Calculated properties

Within HSE06, a germanium-on-silicon substitution in wurtzite-derived beryllium silicon nitride (site fraction 1/8) is found to have a theoretical widest gap near the Fermi level of 6.473 eV and a theoretical gap between filled and empty levels of 6.473 eV.
Br substituting for O (site 3 of 4) in LaTaO4 (space group Cmc21) (1 in 16) was studied in HSE06, where its theoretical widest gap near the Fermi level equals 4.190 eV and its theoretical gap between filled and empty levels equals 0.000 eV.
Within HSE06, neutral antisite indium on the gallium sublattice (site 3 of 5) in orthorhombic InGa7Sb8 (space group Pmm2, orthorhombic) (32-atom simulation cell) is found to have a theoretical widest gap near the Fermi level of 0.729 eV and a theoretical gap between filled and empty levels of 0.729 eV.
A neutral F interstitial in BSiPN4 (space group R3) (49-atom cell) was studied in r2SCAN, where its theoretical widest gap near the Fermi level equals 4.745 eV and its theoretical gap between filled and empty levels equals 0.000 eV.
A niobium-on-gallium substitution in rocksalt gallium mononitride (site fraction 1/27) was studied in HSE06 (remark: doubtful: the moment doesn't fit the electron count, so bands are partly filled on this k-mesh), where its theoretical widest gap near the Fermi level equals 1.900 eV, its theoretical gap between filled and empty levels equals 0.000 eV, its net spin moment of the cell equals 1.25 μB and its largest spin moment on one atom equals 0.897 μB. Experiment gives undoped GaN (phase not stated) a band gap of 3.4 eV (direct, approximate).
Within PBEsol, an yttrium-on-strontium substitution in trigonal Na2SrO2 (space group P-3m1, trigonal) (site fraction 1/6) is found to have a theoretical widest gap near the Fermi level of 2.191 eV and a theoretical gap between filled and empty levels of 0.000 eV.
Sn3GeSSe7 (space group P3m1) was studied in DD-RSH-CAM, where its theoretical widest gap near the Fermi level equals 0.885 eV and its theoretical gap between filled and empty levels equals 0.885 eV.
Within HSE06, P substituting for N in RuCd2C6N6 (space group P-31m) (1 in 18) is found to have a theoretical widest gap near the Fermi level of 3.304 eV and a theoretical gap between filled and empty levels of 3.304 eV.